Computed values

alpha-Al2O3 in R-3c, Ir(Al) defect, charge +1, spin 1/2, about C3 symmetry, nucleus: Al with 6 O at 1.81 to 2.07 Å, 2.72 Å from the atom with the most spin by DD-PBE0 on HSE06 geometries (remark: the isotropic part lacks core polarization) -> ²⁷Al Fermi contact coupling A_iso 4.10 MHz, ²⁷Al dipolar hyperfine coupling b (A∥ = a_iso + 2b) 1.07 MHz
AlN, V(N)–Li(Al) center, charge -2, spin 1/2, about Cs symmetry, nucleus: Al with 4 N at 1.86 to 1.91 Å, 5.86 Å from the atom with the most spin, mean of 2 alike by PBEsol on HSE06 geometries (remark: the isotropic part lacks core polarization) -> ²⁷Al Fermi contact coupling A_iso 15.1 MHz, ²⁷Al dipolar hyperfine coupling b (A∥ = a_iso + 2b) 1.34 MHz